DFT results

orthorhombic KAg₂Cl₃ [Immm, No. 71] | r2SCAN+rVV10 | E_f -1.2 eV/atom
NaCu4S3 [Cmcm] | PBE | E_f -0.3 eV/atom